Formula; Symmetry; System; Functional; Remark; Formation energy [eV]
In₇Co₃; #229; neutral cobalt antisite on the indium site (7-fold site), 40-atom cell, In-rich; r2SCAN+rVV10; -; 1.06
TiNbMo6; Amm2; neutral Ti-on-Mo antisite (site 1 of 4), 32-atom cell, from the pure elements; r2SCAN meta-GGA; -; 0.02
Nb₂Ti; #139; neutral niobium antisite on the titanium site, 27-atom cell, Nb-rich; r2SCAN meta-GGA; -; -0.04
WCaO₄; #13; neutral argon at an interstitial site, 24-atom cell, from the pure elements; r2SCAN meta-GGA; -; 5.33
Ru₃Mn₈Nb; #156; neutral ruthenium antisite on the manganese site (site 2 of 4), 36-atom cell, from the pure elements; SCAN+rVV10; doubtful: it includes the strain energy of another functional's geometry; 0.16
Fr₂GeAs₂; #15; neutral native germanium interstitial, 30-atom cell, from the pure elements; HSE06 hybrid DFT; doubtful: it includes the strain energy of another functional's geometry; 1.88
Zn₅Pd; #189; neutral zinc-site vacancy (next to 2 Pd and 10 Zn), 36-atom cell, Pd-rich; HSE06 hybrid DFT; doubtful: it includes the strain energy of another functional's geometry; 0.45
Sn₂AgTeSe₃; #166; neutral tin antisite on the tellurium site, 28-atom cell, from the pure elements; PBEsol+D3(BJ); doubtful: it includes the strain energy of another functional's geometry; 0.64
Li₁₀N₃Br; #187; neutral xenon at an interstitial site, 28-atom cell, from the pure elements; HSE06 hybrid DFT; -; 3.92
zinc-blende InP; #216; neutral oxygen at an interstitial site, 32-atom cell, In-rich; HSE06 hybrid DFT; doubtful: it includes the strain energy of another functional's geometry; -1.18
Ni₉PdPt₂; #123; neutral nickel-site vacancy (site 3 of 4), 48-atom cell, from the pure elements; r2SCAN meta-GGA; -; 1.26
Ti4SnC2Se; P-6m2; neutral Se-on-Ti antisite (site 1 of 2), 32-atom cell, from the pure elements; r2SCAN meta-GGA; -; 6.33
CoRaTeO₆; #149; neutral native radium interstitial, 27-atom cell, from the pure elements; r2SCAN meta-GGA; -; -3.02
Zn₂Hg₂OF₆; #227; neutral zinc-site vacancy, 44-atom cell, from the pure elements; r2SCAN meta-GGA; -; 7.83
AlIn₇P₈; #42; neutral oxygen at an interstitial site, 32-atom cell, from the pure elements; HSE06 hybrid DFT; doubtful: it includes the strain energy of another functional's geometry; -2.12
Nb₂ZrP; #63; neutral phosphorus antisite on the niobium site, 24-atom cell, from the pure elements; r2SCAN+SOC; doubtful: it includes the strain energy of another functional's geometry; 0.66
Ga₂Au₂Sr; #129; neutral carbon at an interstitial site, 30-atom cell, from the pure elements; PET-OMat-S (machine-learned potential); -; 2.50
Cd3Hg3S5Te; Cm; neutral S vacancy (site 1 of 3), 36-atom cell, from the pure elements; DFT (PBEsol); -; 1.69
VW2GeSi5; I4mm; neutral Ge-on-Si antisite (site 3 of 5), 36-atom cell, from the pure elements; r2SCAN+SOC; doubtful: it includes the strain energy of another functional's geometry; 0.81
SiBi₃O₇; #173; neutral silicon-site vacancy, 44-atom cell, from the pure elements; DFT (PBEsol); -; 10.20
SnAl2O4; Ama2; neutral Sn vacancy, 42-atom cell, from the pure elements; rev-vdW-DF2; doubtful: it includes the strain energy of another functional's geometry; 4.75
TaYO₄; #31; neutral yttrium antisite on the tantalum site, 24-atom cell, from the pure elements; r2SCAN meta-GGA; -; 1.94
BaPdCuSb2; P4/nmm; neutral C interstitial, 30-atom cell, from the pure elements; r2SCAN+SOC; doubtful: it includes the strain energy of another functional's geometry; 2.98
InPd₄Ca₂Sb₃; #115; neutral calcium antisite on the palladium site (site 2 of 3), 30-atom cell, from the pure elements; r2SCAN+SOC; doubtful: it includes the strain energy of another functional's geometry; 0.25